DFT results

1. TaNb<sub>2</sub>N<sub>3</sub> (tantalum niobium nitride) (R32, #155): DFT-PBEsol (remark: doubtful: it includes the strain energy of another functional's geometry) TaN–NbN mixing energy (P-6m2 endmembers as reference) -2.614 meV/atom